* Cu8Fe2O5(PO4)4 (C2/m): r2SCAN+U theoretical E_gap 1.29 eV
* PrNdO2Cl2 (P4mm): HSE (remark: 4f levels left out) theoretical E_gap 6.02 eV
* Ca2ZrIr3 (P63/mmc): r²SCAN theoretical E_gap 0.00 eV
* CaHfWO6 (P-31c): HSE theoretical E_gap 4.99 eV
* PrMo2SbO9 (C2/c): HSE (remark: 4f levels left out) theoretical E_gap 4.30 eV
* Ru2SnSi (P4/mmm): HSE theoretical E_gap 0.00 eV
* BaAg2Sn (R-3m): HSE theoretical E_gap 0.00 eV
* Cs3ErSc2Te6 (C2/m): HSE (remark: 4f levels left out) theoretical E_gap 1.65 eV
* RaSrEuSbO6 (C2/c): r²SCAN theoretical E_gap 0.53 eV
* Ba4Po3O10 (I4/mmm): r²SCAN theoretical E_gap 0.00 eV
* Cu7AlSe8 (C2): HSE theoretical E_gap 0.00 eV
* FeNi14Zn (Amm2): r²SCAN theoretical E_gap 0.00 eV
* Ra3CaF8 (I4/mmm): HSE theoretical E_gap 7.72 eV
* Mg18In11 (Cm): r²SCAN theoretical E_gap 0.00 eV
* RbKCuCl4 (P21/m): HSE theoretical E_gap 2.45 eV
* Co7O2(AsO6)(AsO4) (Imma): HSE theoretical E_gap 2.94 eV